Computed values

[r²SCAN+rVV10 with independent particles and G0W0's gap] germanium(II) telluride (Pnma, No. 62): electronic permittivity by independent particles = 16.67 [lab value: GeTe (R3m): electronic permittivity = 36 (295 K)]
[DFT (r2SCAN)] Pt2AgGa (I4/mcm): formation energy = -0.35 eV/atom
[DFT (r2SCAN)] KZr₃C₂O₂ (R-3m, No. 166): formation energy = -1.93 eV/atom
[anisotropic Eliashberg theory in PBEsol] ZrGa (I4₁/amd, No. 141): superconducting temperature by anisotropic Eliashberg theory = 0.0 K
[r²SCAN+rVV10] Pb₃GeS₄ (P2₁3, No. 198) (remark: without LO-TO splitting): highest zone-center phonon = 312 cm-1
[DFT (r2SCAN)] LuVN2 (P63/mmc): density = 9.92 g/cm³, energy above competing phases = 210 meV/atom, cohesive energy = 6.15 eV/atom
[DFT-PBEsol] LuGaC (Cmcm, No. 63): phonon-limited resistivity at 300 K along the best direction = 12.68 μΩ cm, ratio of the highest to the lowest resistivity by direction = 3.03, phonon-limited resistivity at 77 K by Ziman's formula = 2.90 μΩ cm, rise of the phonon-limited resistivity with temperature at 300 K = 0.41 % per K, Drude lifetime of the electrons at 300 K = 27.4 fs, plasma energy in PBEsol = 2.90 eV
[r²SCAN+rVV10] PbSn₂SeS₂ (I4/mmm, No. 139): formation energy = -0.49 eV/atom
[r²SCAN+rVV10, from the Fermi surface] CaAu4Zn2 (I4/mmm): mean plasma frequency = 5.56 eV
[isotropic Eliashberg theory in PBEsol] Ti3GeC2 (P63/mmc): superconducting temperature by isotropic Eliashberg theory = 0.0 K
[a calculation of effective masses (r²SCAN on HSE06's structure, without spin-orbit coupling)] Pb2InSbO6 (R3): hole mass in the lightest direction = 1.56 mₑ, hole mass in the heaviest direction = 2.97 mₑ, holes' distance to the next band at their edge = 0.23 eV, electrons' least distance to the next band, among the states near their edge = 3.99 eV, holes' least distance to the next band, among the states near their edge = 0.06 eV
[r²SCAN+rVV10] K₂SnBi (P4/mmm, No. 123): formation energy = -0.27 eV/atom
[DFT (r2SCAN)] SrBeAsP (P2₁/m, No. 11): density = 4.21 g/cm³, energy above competing phases = 27 meV/atom, cohesive energy = 3.81 eV/atom, states at Fermi level = 0.01 per eV per atom
[r²SCAN, static, by perturbation theory] LaGeTaO6 (P312): powder-averaged static d = 0.76 pm/V, largest static d for like polarisations = 1.10 pm/V
[DFT (r2SCAN)] Co₈Be₃B₆ (Cmmm, No. 65), ISPIN = 1: shear modulus = 119 GPa, Young's modulus = 309 GPa
[phonons alone in r²SCAN, at 300 K] LiPdF₂ (R-3m, No. 166): mean free path of electrons at 300 K in r2SCAN = 26.7 nm